DFT results

formula & symmetry & system & method & remark & work function [eV] & experiment \\
\hline
Ag₂CuAl₂(0001) surface & R3̄m & 10.7 Å slab & LDA & doubtful & 5.01 & - \\
MgZrZn₂(110) surface & P4/mmm & 10.9 Å slab & r²SCAN & - & 3.86 & - \\
CoPtNi₂(110) surface & P4mm & 5.5 Å slab & HSEsol & - & 4.73 & - \\
Mg2PdBi & P4/mmm & (110) surface, 4.6 Å film & MS-PBEl & - & 3.85 & - \\
Co₂NiAl(112̄0) surface & R3m & 6.4 Å slab & PBEsol & - & 4.48 & - \\
In₂AlN₃(112̄0) surface & P3̄m1 & 7.9 Å slab & HSE06 & doubtful & 4.82 & - \\
Sr2NiCu3Si2 & P3m1 & (11-20) surface, 10.2 Å film & HSE03 & - & 3.33 & - \\
V(111) surface & Im3̄m & 12.0 Å slab & HSE12 & - & 3.99 & V (bcc, Im-3m): work function = 4.3 eV (photoelectric emission) \\
PtAl₄Ge(101) surface & P4/mmm & 13.8 Å slab & r2SCAN+SOC & - & 3.97 & - \\
PdAu₂Sn₆ & - & (100) slab, around 10 Å in thickness, indices relative to the ordered structure's axes & LDA & - & 4.48 & - \\
Mn₂Zn₅(100) surface & C2/c & 11.7 Å slab & r²SCAN & not the ground state & 4.32 & - \\
Rh₂Pt₃(110) surface & I4/mmm & 7.7 Å slab & HSE06 & - & 5.54 & - \\